Simulation summary

a single In adatom on Si(111), with one H on each top Si atom; transition-state theory on PBEsol with r²SCAN+rVV10's prefactor (remark: the same calculation in r2SCAN+rVV10 missed its lab check on barriers; a lower site between the capping atoms may have been missed); single-path hopping rate in the most favourable direction at 25 °C 1.1e+10 s⁻¹; single-path hopping rate in the most favourable direction at 100 °C 2.7e+10 s⁻¹
Ru adatom on a pseudomorphic monolayer of Pt on Ru(0001); transition-state theory on RPBE with r²SCAN+rVV10's prefactor (remark: not checked against measurements; the added element's arrangement is assumed; only a scale, as the barrier is under 3 kT); single-path hopping rate in the most favourable direction at 250 °C 9.6e+10 s⁻¹; single-path hopping rate in the most favourable direction at 400 °C 1.9e+11 s⁻¹
isolated Co adatom on Al(111); transition-state theory on RPBE with r²SCAN+rVV10's prefactor (remark: the same calculation in r2SCAN+rVV10 missed its lab check on barriers; functionals disagree on its spin); single-path hopping rate in the most favourable direction at 25 °C 6.7e+09 s⁻¹; single-path hopping rate in the most favourable direction at 100 °C 2.4e+10 s⁻¹; single-path hopping rate in the most favourable direction at 250 °C 1e+11 s⁻¹
single Ir adatom on Ir(111) with 25% of the surface-layer atoms replaced by Zr; transition-state theory on RPBE with r²SCAN+rVV10's prefactor (remark: not checked against measurements; functionals disagree on its spin; the added element's arrangement is assumed); single-path hopping rate in the most favourable direction at 25 °C 1.5 s⁻¹; single-path hopping rate in the most favourable direction at 100 °C 380 s⁻¹; single-path hopping rate in the most favourable direction at 250 °C 220000 s⁻¹; single-path hopping rate in the most favourable direction at 400 °C 7.4e+06 s⁻¹